We ran r2SCAN on Ruddlesden–Popper K3Cd2F7 (I4/mmm, No. 139) and found that its electron density of states mass is 0.54 m_e, its effective density of conduction states at 300 K is 1e+19 per cm³, its distance to the next conduction band is 1.34 eV, its hole mass is 2.1 m_e, its hole density of states mass is 10 m_e and its effective density of valence states at 300 K is 8.1e+20 per cm³.
When K4Ti4OBr12 (C2/m, No. 12) is calculated with r²SCAN+U+rVV10, the volume is 28.8 Å³ per atom.
We ran r2SCAN on intermetallic Zr8Zn (I4/mmm, No. 139) and found that its width of hyperbolic range is 0.00 eV and its mean interband ε2 from 800 to 2500 nm is 57.
When NaPb2BiSe4 (P2/m) is calculated with r²SCAN+rVV10, the electron mass (along b) is 0.099 m_e, the electron mass (along [101]) is 0.10 m_e and the electron mass (along [10−1]) is 0.44 m_e.